{"formula": "InP (indium phosphide)", "case": "palladium hopping between interstitial positions, path: the lowest for long-range travel, charge 0", "xc": "GGA-PBEsol", "remark": "the same calculation in r2SCAN missed its lab check", "lowest principal value of the saddle's elastic dipole less the ground state's orientation average (positive if it expands the crystal) [eV]": -1.2, "middle principal value of the saddle's elastic dipole less the ground state's orientation average (positive if it expands the crystal) [eV]": 0.9, "highest principal value of the saddle's elastic dipole less the ground state's orientation average (positive if it expands the crystal) [eV]": 2.6}
{"formula": "BN", "sg": "F-43m, no. 216", "case": "tantalum hopping between interstitial positions, path: the lowest for long-range travel, charge +2", "xc": "r²SCAN", "remark": "not checked against measurements", "lowest principal value of the saddle's elastic dipole less the ground state's orientation average (positive if it expands the crystal) [eV]": -20.7, "middle principal value of the saddle's elastic dipole less the ground state's orientation average (positive if it expands the crystal) [eV]": 12.5, "highest principal value of the saddle's elastic dipole less the ground state's orientation average (positive if it expands the crystal) [eV]": 18.2}
{"formula": "wurtzite BeO", "sg": "P63mc, no. 186", "case": "V_Be-mediated Ga_Be diffusion, path: the lowest for long-range travel within one plane, charge -1", "xc": "r²SCAN", "remark": "a rival form or path lies close; not checked against measurements", "lowest principal value of the saddle's elastic dipole less the ground state's orientation average (positive if it expands the crystal) [eV]": -1.4, "middle principal value of the saddle's elastic dipole less the ground state's orientation average (positive if it expands the crystal) [eV]": 0.6, "highest principal value of the saddle's elastic dipole less the ground state's orientation average (positive if it expands the crystal) [eV]": 11.8}
{"formula": "alpha-quartz GeO2", "sg": "P3121", "case": "Cl migration by the interstitial mechanism, path: the lowest for long-range travel along one line, charge +1", "xc": "r²SCAN", "remark": "not checked against measurements", "lowest principal value of the saddle's elastic dipole less the ground state's orientation average (positive if it expands the crystal) [eV]": -2.2, "middle principal value of the saddle's elastic dipole less the ground state's orientation average (positive if it expands the crystal) [eV]": 3.8, "highest principal value of the saddle's elastic dipole less the ground state's orientation average (positive if it expands the crystal) [eV]": 5.8}